| Compound | Space group | Case | Functional | Maximum power factor divided by relaxation time at room temperature [×10¹⁰ W/(m K² s)] | Maximum power factor divided by relaxation time at 600 K [×10¹⁰ W/(m K² s)] | Maximum power factor divided by relaxation time at 900 K [×10¹⁰ W/(m K² s)] |
|---|---|---|---|---|---|---|
| BiO₃Sb | Pnnm | mobile electrons | r2SCAN + spin-orbit coupling | 8.8 | 19 | 26 |